When W4Mo3TaB4 in Amm2, No. 38 is calculated with hybrid DFT (HSE06) (remark: doubtful: it includes the strain energy of another functional's geometry), the ΔH_f is -0.36 eV per atom.
We ran DFT (r2SCAN) on Bi2SnBa2 in Cmc21, No. 36 and found that its ΔH_f is -0.87 eV per atom.
We ran SCAN+rVV10 on ScAsS in P4/nmm (remark: doubtful: it includes the strain energy of another functional's geometry) and found that its ΔH_f is -1.58 eV per atom.
When ordered TlBr0.8I0.2 in C2/m, No. 12 is calculated with r²SCAN-L (remark: doubtful: it includes the strain energy of another functional's geometry), the ΔH_f is -1.03 eV per atom.
We ran DFT (LDA) on Sn3Ge3Se4Te2 in Cm, No. 8 and found that its ΔH_f is -0.24 eV per atom.
We ran r²SCAN+D3(BJ)-ATM on ThNCl in P4/nmm and found that its ΔH_f is -2.50 eV per atom.
When PbCa4Te5 in I4/mmm, No. 139 is calculated with r²SCAN+rVV10, the ΔH_f is -1.63 eV per atom.
When La3Pt2Ge4 in C2/m is calculated with MS2 (remark: doubtful: it includes the strain energy of another functional's geometry), the ΔH_f is -1.05 eV per atom.
We ran DFT (LDA) on Al4AgNiCo2 in Cmmm, No. 65 (remark: doubtful: it includes the strain energy of another functional's geometry) and found that its ΔH_f is -0.47 eV per atom.
When Ti4CP2N in P-3m1, No. 164 is calculated with PET-OMAD-S (machine-learned potential), the ΔH_f is -1.38 eV per atom.
We ran r²SCAN+D3(BJ) on InSbS in C2/m, No. 12 and found that its ΔH_f is -0.48 eV per atom.
We ran hybrid DFT (HSE06) on Zr2Ta3Si4 in P21/c and found that its ΔH_f is -0.93 eV per atom.
When IrBa in P63/mmc, No. 194 is calculated with r²SCAN+SOC (remark: doubtful: it includes the strain energy of another functional's geometry), the ΔH_f is -0.29 eV per atom.
When ordered Cd0.6Zn0.4S0.4Te0.6 in R3m, No. 160 is calculated with hybrid DFT (HSE06), the ΔH_f is -0.63 eV per atom.
We ran SevenNet-l3i5 (machine-learned potential) on Fe2Pt2PdNi in Cm and found that its ΔH_f is -0.18 eV per atom.
When In6TeS3Se2 in Cm is calculated with PET-OMAD-S+D3(BJ) (machine-learned potential), the ΔH_f is -0.46 eV per atom.
We ran r²SCAN+SOC on Au2VNb2 in I4/mmm, No. 139 and found that its ΔH_f is -0.17 eV per atom.
When Ti8C4NO3 in R-3m is calculated with DFT (r2SCAN), the ΔH_f is -1.88 eV per atom.
When Y4C2Te in R-3m, No. 166 is calculated with PET-MAD-S 1.6 (machine-learned potential), the ΔH_f is -0.81 eV per atom.
When Sn2SrGe2 in P-3m1, No. 164 is calculated with DFT (LDA) (remark: doubtful: it includes the strain energy of another functional's geometry), the ΔH_f is -0.32 eV per atom.
When CaZn3Ge2 in C2/m is calculated with PET-OMAD-S (machine-learned potential), the ΔH_f is -0.26 eV per atom.
When CdHgOSe in Pca21 is calculated with DFT (LDA) (remark: doubtful: it includes the strain energy of another functional's geometry), the ΔH_f is -0.56 eV per atom.
When Pd2OCl2 in I41/amd is calculated with MACE-MPA-0 (machine-learned potential), the ΔH_f is -0.57 eV per atom.
When Ni2RuW in I-4m2, No. 119 is calculated with PET-OMat-S (machine-learned potential), the ΔH_f is -0.04 eV per atom.